DFT results

r²SCAN run on reconstructed bare monoclinic HfO2(001) with O then replaced by S at 2.8 per nm², recoil ejection of S from the surface, primary knock-on atom S in the topmost position, 2 S–Hf bonds to the slab, directed along the normal toward vacuum, 1.06 nm² cell, 0 K (remark: on a coarse k-mesh that may miss the band edges) finished: theoretical band gap of the slab (before the kick) = 3.25 eV
PBEsol run on SiO2(101) (α-cristobalite, 4.9 single silanols/nm²), band of the Mo-O stretch of O bonded to Mo and Si (mixed with the Si-O stretch of O bonded to Mo and Si; bend of OH bonded to Si; one mode per cell) at the reacting site before the step O-MoCl4* + BEt3 → O-MoEtCl3* + BEt2Cl (earlier: MoCl5 binds at O-H and loses Cl as HCl), 1.6 nm² surface cell (remark: not checked against measurements) finished: infrared intensity (per cell, field normal to the surface) = 330 km/mol
r2SCAN on r2SCAN+rVV10 geometries run on fluorinated ZnO(10-10) (wurtzite) with F at 11.9 per nm², C atom (bonded to H and 2 O) of intact adsorbed HCOOH, adsorbate coverage of 0.75 per nm² (remark: the surface is metastable, as it has a lower form; at best metastable, as a reacted form is lower) finished: Bader charge of C (ground state) = 1.63 e
PBEsol run on hydroxyl-covered (0001) face of alpha-Al2O3 with 15.3 bridged OH groups/nm², band of the wag of CH2 bonded to C and Si (mixed with the rock of CH3 bonded to C; twist of CH2 bonded to C and Si; 2 modes per cell) at the reacting site after the step O-H* + Si(nPr)Cl3 → O-Si(nPr)Cl2* + HCl, 1.4 nm² surface cell (remark: not checked against measurements; the product may have lower forms) finished: infrared intensity (per cell, field normal to the surface) = 6.7 km/mol
B2GP-PLYP-D3(BJ)//ωB97X-D3(BJ) run on gas-phase ion-pair formation e⁻ + TeCl(NHtBu) → Te(NHtBu)⁺ + Cl⁻ + e⁻ (remark: not checked against measurements; a ground state's spin is unsure) finished: thermochemical threshold energy at 0 K = 6.62 eV
LAK on r2SCAN geometries run on amorphous Ga-Zn-O with Ga:Zn = 5:1, Ga atom (bonded to 4 O; 3.17 Å from the defect) at an O vacancy holding two H (charge +2; as one H on metal and a hydroxyl; the missing O was bonded to 3 Ga; nearest metals Ga at 1.9 Å, Ga at 2.0 Å, Ga at 2.1 Å, Zn at 3.0 Å and Ga at 3.1 Å) (remark: such values missed their lab check; a learned potential made the glass) finished: quadrupole coupling C_Q of ⁷¹Ga = -8.0 MHz
r2SCAN+rVV10 with PBEsol's Born charges and ε∞ run on perovskite phase of SrTiO3, single-domain (111) film, 0% epitaxial strain, R3c phase, pseudocubic setting a ≤ b ≤ c, T = 0 K, fixed strain (remark: this method missed its lab check; functionals disagree over twofold along one direction; functionals disagree on whether it's polar; the cell is polar, so this may be a frozen ferroelectric's response; its symmetry isn't settled; omits the quantum motion that keeps real SrTiO3 non-polar) finished: lower bound on the static permittivity along a = 410
r²SCAN run on hydrogen-terminated silicon (110) surface (one H per topmost atom) after uptake of 0.8 HF per square nanometer, recoil ejection of SiHF from the surface, COM kick to SiHF along the outward normal, 2 Si-Si bonds to slab, group's Si at depth 1.45 Å from topmost atom, A_cell = 1.25 nm², T = 0 K finished: mean length of its Si-Si bonds to the surface (before the kick) = 2.37 Å, Si-H bond length within the group (before the kick) = 1.49 Å, Si-F bond length within the group (before the kick) = 1.62 Å, total Bader charge of the group (before the kick) = -0.12 e
HSE06-D3(BJ)//r2SCAN+rVV10 run on GaP(001)-2×4 mixed-dimer surface, clean, reaction H2S(g) → SH* + H* (dissociative adsorption; SH goes to the Ga atom and H to the P atom) at the two atoms of one dimer (bare Ga and bare P), cell area 2.36 nm² (remark: r2SCAN+rVV10 missed its lab check on barriers) finished: activation barrier (from the adsorbed state) = 0.33 eV, transition-state energy (relative to the separated reactants) = -0.29 eV, reverse barrier = 1.06 eV
PBEsol (partly with r2SCAN force constants) + T-matrix run on 4H-carborundum [P63mc], Cd_C, polytype 4H, site C(h), charge state 0, 2 unpaired e⁻ (remark: not checked against measurements; leaves out scattering by the defect's spin or reorientation; from a small supercell, whose images affect the defect strongly) finished: lowest resonant phonon-scattering frequency (sharp or broad, from the scattering phase shifts) = 2.4 THz
LAK on r2SCAN geometries run on amorphous In-Zn-O with In:Zn = 1:2, O atom (bonded to 1 In and 3 Zn at 1.93 to 2.21 Å), pristine structure from quench run 7 (remark: such values missed their lab check; a learned potential made the glass) finished: quadrupole coupling C_Q of ¹⁷O = -1.23 MHz
PBEsol on rescaled r2SCAN geometries run on hafnium mononitride (HfN) [Fm-3m], isolated 1.12 nm thick (110) slab, 7-atomic-layer-thick film (remark: this method missed its lab check on elements' work functions) finished: work function = 3.79 eV
r2SCAN+rVV10 run on β-Si3N4(0001) (NH2: 6.0 nm⁻², NH: 6.0 nm⁻²), band of the bend of NH bonded to two Si (the lower in wavenumber of 2 such; one mode per cell) at the reacting site after the step N-H* + SiHCl3 → N-SiHCl2* + HCl, 1.5 nm² surface cell (remark: not checked against measurements; the product may have lower forms) finished: infrared intensity (per cell, field normal to the surface) = 2.5 km/mol
ωB97M-V//ωB97X-D3(BJ) run on the gas-phase protolysis Al(CH3)3 + HBr → Al(CH3)2Br + CH4 finished: Eckart tunneling factor at the highest transition state (100 °C) = 1.1, Eckart tunneling factor at the highest transition state (200 °C) = 1, Eckart tunneling factor at the highest transition state (300 °C) = 1, Eckart tunneling factor at the highest transition state (400 °C) = 1
PBEsol run on Mo-doped Σ7 (321)[-111] symmetric tilt grain boundary of fcc Ir, solute coverage of 1.21 nm⁻² (remark: the same calculation in r2SCAN missed its lab check; the solute's site lies off the boundary plane) finished: segregation energy from its most stable site in bulk Ir (negative if bound) (most stable site) = -0.01 eV
r2SCAN ΔSCF on r2SCAN+rVV10 geometries run on (001)-oriented monoclinic ZrO2 after surface hydroxylation (7.5 × 10¹⁴ OH/cm² in bridging sites), surface Zr atom (bonded to 6 O, and to N of the adsorbate; 1.0 Å below the adsorbate-free surface's top heavy atom) beside the adsorbed product of the step O-H* + O-Hf(C5H5)(NMe2)2* → (O)2Hf(C5H5)(NMe2)* + HNMe2 (earlier: HfCp(NMe2)3 binds at O-H and loses NMe2 as HNMe2), adsorbate coverage of 0.93 per nm² (remark: its lab check passed, but had no case like this; the product may have lower forms; less sure for a transition metal in a compound) finished: core-level Zr 3d5/2 binding-energy shift (relative to the substrate's own line) = -0.09 eV, initial-state part of the Zr 3d5/2 shift (relative to the substrate's own line) = -0.12 eV, final-state (screening) part of the Zr 3d5/2 shift (relative to the substrate's own line) = 0.03 eV
ωB97X-D3(BJ) run on the transition state of the gas-phase protolysis TaCp(CO)4 + N2H4 → Ta(NH2NH)(CO)4 + CpH, singlet path finished: H-C distance (forming bond) = 1.30 Å, H-C Mayer bond order (forming bond) = 0.59
transition-state theory with Eckart tunneling on PBE0-D3(BJ)//ωB97X-D3(BJ) run on ZrF4 + HBr → ZrBrF3 + HF (gas-phase protonolysis) (remark: the same calculation in ωB97M-V missed its lab check on rates) finished: log10 of the rate constant in cm³ molecule⁻¹ s⁻¹ (100 °C, high-pressure limit) = -14.6, log10 of the rate constant in cm³ molecule⁻¹ s⁻¹ (200 °C, high-pressure limit) = -14.2, log10 of the rate constant in cm³ molecule⁻¹ s⁻¹ (300 °C, high-pressure limit) = -13.9, log10 of the rate constant in cm³ molecule⁻¹ s⁻¹ (400 °C, high-pressure limit) = -13.7
HSE06-D3(BJ)//r2SCAN+rVV10 run on fluorinated (111)-oriented slab of bixbyite In2O3 with 3.4 × 10¹⁴ fluorine atoms per cm², reaction In(tfac)3* → In vacancy + In(tfac)3(g) (tfac = trifluoroacetylacetonate) at a top In atom (originally bonded to 3 O and 3 F), 1.78 nm² supercell (remark: not checked against measurements; a state may be metastable) finished: desorption energy of the etch product = 2.87 eV
r2SCAN+rVV10//rev-vdW-DF2 run on PF2* → PF* + F* on Al/Ru-terminated RuAl(110) (remark: not checked against measurements; the slab's lower magnetic state isn't used) finished: reaction energy (each species adsorbed separately) = -0.06 eV
r²SCAN run on amorphous In-Ga-O with In:Ga = 1:1, O atom (neighbours Ga at 1.88 Å (which has 4 O), Ga at 1.91 Å (4 O), In at 2.18 Å (5 O), In at 2.26 Å (5 O)), pristine structure from quench run 8 (remark: not checked against measurements; a learned potential made the glass) finished: initial-state O 1s binding-energy shift (relative to its element's mean in the defect-free film) = 0.84 eV
rev-vdW-DF2 run on decomposition step of surface-bound cyclic CCHCHCHCHCH to cyclic CCCHCHCHCH plus adsorbed H on Rh(100) (remark: this method missed its lab check) finished: activation barrier from the adsorbed reactant = 0.49 eV
optB88-vdW//rev-vdW-DF2 run on Si3H8(ad) → SiH3SiH2SiH2(ad) + H(ad) on RuSi(110) (CsCl prototype, Ru/Si-terminated) with PF3 precoverage 3.1 nm⁻², supercell area of 0.97 nm² (remark: the same calculation in rev-vdW-DF2 missed its lab check on clean surfaces' barriers; an adsorbate has partly split; it may split as it lands) finished: activation barrier from the adsorbed reactant = 0.31 eV
rev-vdW-DF2 run on O(ads) on Mo(110) predosed with I to 5.3 atoms per nm², supercell area of 1.12 nm² finished: net Bader charge on the adsorbate = -1.07 e, work function change on adsorption = 0.09 eV, highest harmonic wavenumber of the adsorbate = 509 cm-1
PBEsol on HSE06 geometries run on HfZrO4 [Pc], F on O's site next to La on Hf's site, polar orthorhombic phase, Hf and Zr in alternate (001) planes, charge -1, spin 1/2, on the O site with 1 Hf and 2 Zr at a mean 2.11 Å, about C1 symmetry, nucleus: F with 2 Zr at 2.16 to 2.19 Å and 1 La at 2.44 Å, part of the defect, 2.16 Å from the atom with the most spin (remark: in a test radical the isotropic part was over 25% off the all-electron value) finished: isotropic ¹⁹F hyperfine coupling a = -0.57 MHz, axial ¹⁹F hyperfine coupling b (A∥ = a + 2b) = 5.91 MHz
r2SCAN+rVV10 run on hydrogenated amorphous silicon, with 10% H (modelled as H12Si108), reaction Si-Si + H2S → Si-SH + H-Si of one molecule with one Si-Si bond, at one 2.41 Å bond picked as typical, with the attacked Si bonded to 4 Si, and the leaving Si to 4 Si at angles of 90°, 107° and 118° to the bond (remark: this method missed its lab check on reaction energies; a learned potential made the glass; some cells of the glass have a lower form) finished: reaction energy (from the free gas and the empty glass, negative if favourable) = -0.32 eV
r²SCAN run on c-SrTiO3:Sb (Pm-3m) with Sb_Ti on 6.25% of Ti sites, 1.0×10²¹ cm⁻³, periodic charge-neutral doping, pristine r2SCAN lattice constants, SOC not included (remark: not checked against measurements; forms that distort the whole host were lower) finished: band velocity relative to the undoped band's (corrected for the array's band folding, at the Fermi surface) = 0.95, spectral weight kept by the unfolded band (at the Fermi surface) = 87 %, share of the band on Sb (at the Fermi surface) = 0.2 %, share of the band on the replaced atom before doping (at the Fermi surface) = 6.1 %
PBEsol on r2SCAN geometries run on Nb2N [P-31m], Zn on Nb's site (remark: not checked against measurements) finished: solution energy (against bulk Zn and bulk Nb) = 2.37 eV
LAK on r2SCAN geometries run on amorphous In-Zn oxide (In:Zn = 5:1), O atom (bonded to 3 In; 2.33 Å from the defect) at an O vacancy with one H 2.8 Å away (charge -1; as H on metal; the missing O was bonded to 3 In; the metals nearest to the vacant site are In at 1.5 Å, In at 1.9 Å, In at 2.3 Å, In at 2.8 Å and In at 3.4 Å) (remark: such values missed their lab check; a learned potential made the glass; metals trap two of the electrons, and in HSE06 such forms are almost never as stable as charge +1) finished: quadrupole coupling C_Q of ¹⁷O = 4.97 MHz
r2SCAN+rVV10//rev-vdW-DF2 run on reaction NiCp2(g) + 20 H2O(g) → Ni(s) + 10 CO2(g) + 25 H2(g) (remark: this method missed its lab check, putting depositions too far uphill) finished: electronic reaction energy = 9.18 eV, reaction free energy with each gas at 1 bar (200 °C) = -1.97 eV, reaction free energy with each gas at 1 bar (300 °C) = -3.39 eV, reaction free energy with each gas at 1 bar (400 °C) = -4.88 eV
r2SCAN-D4//ωB97X-D3(BJ) run on product complex of the gas-phase ligand exchange Cu(acac)2 + AlI3 → Cu(acac)I + Al(acac)I2, doublet; acac: acetylacetonate (remark: not checked against measurements) finished: enthalpy at 298 K relative to the separated reactants = -189.0 kJ/mol
PBEsol run on cluster of 6 Re atoms on the clean (100) surface of distorted cubic TaN, lowest total energy among the structures sampled, no cluster-surface reaction (remark: the same calculation in r2SCAN+rVV10 missed its lab check; rests on an intact structure that is metastable against reacting with the surface; a soft, vacancy-free slab, unlike the real crystal) finished: binding energy per atom against isolated adatoms (positive if bound) = 1.76 eV, energy to detach one atom as an isolated adatom = 1.62 eV, energy per atom relative to the bulk metal = 2.04 eV, binding energy per atom against free atoms (positive if bound) = 6.74 eV, energy to split into adsorbed clusters of 4 and 2 atoms = 2.86 eV, energy to split into adsorbed clusters of 3 and 3 atoms = 3.44 eV